Calculations on tetragonal Y<sub>2</sub>Cu<sub>2</sub>S<sub>5</sub> [P4<sub>2</sub>/m] with GGA-PBEsol yield a density of states within about 0.4 eV of the Fermi level of 0.301 states/eV per atom, an elastic constant C11 of 109.4 GPa, an elastic constant C12 of 67.31 GPa, an elastic constant C13 of 57.77 GPa, an elastic constant C33 of 165.3 GPa and an elastic constant C44 of -9.31 GPa.
With DFT-LDA, we obtain for trigonal PdNi<sub>4</sub>Cu<sub>4</sub>In<sub>3</sub> [P3m1] (at 9 GPa) a density of states within about 0.4 eV of the Fermi level of 0.502 states/eV per atom.
With optB88-vdW, we obtain for Ba2GaTe4 [P21/m] a density of states within about 0.4 eV of the Fermi level of 0.102 states/eV per atom.
With rVV10, we obtain for trigonal HfNbSe<sub>4</sub> [P-3m1] a density of states within about 0.4 eV of the Fermi level of 0.403 states/eV per atom, a shear modulus (Hill average) of 25.30 GPa, a Young's modulus (Hill average) of 62.43 GPa, an elastic constant C11 of 113.7 GPa, an elastic constant C12 of 24.69 GPa and an elastic constant C13 of 14.00 GPa.
With r²SCAN+D3(BJ), we obtain for trigonal TiW<sub>3</sub>S<sub>4</sub>Se<sub>4</sub> [P3m1] a density of states within about 0.4 eV of the Fermi level of 0.127 states/eV per atom.
With HSE06 hybrid DFT, we obtain for trigonal Hf<sub>6</sub>NO [P-3] (+1% biaxial strain in the (0001) plane) a density of states within about 0.4 eV of the Fermi level of 0.361 states/eV per atom.
With r2SCAN meta-GGA, we obtain for orthorhombic ZrPd<sub>6</sub>Ga [Amm2] (+1% biaxial strain in the (001) plane) a density of states within about 0.4 eV of the Fermi level of 0.407 states/eV per atom, an energy relative to the unstrained cell of 2.662 meV/atom and a mean in-plane stress, positive in tension of 2.764 GPa.
With r2SCAN meta-GGA, we obtain for monoclinic TaAlSi [P2<sub>1</sub>/m] (-0.75% biaxial strain in the (010) plane) a density of states within about 0.4 eV of the Fermi level of 0.336 states/eV per atom, an energy relative to the unstrained cell of 1.299 meV/atom and a mean in-plane stress, positive in tension of -1.620 GPa.